Simulation summary

dissociative electron capture by gaseous ZrH$_{2}$F to give ZrH$_{2}$ + F⁻; ωB97M-V//ωB97X-D3(BJ) (remark: not checked against measurements); thermochemical threshold at 0 K 3.60 eV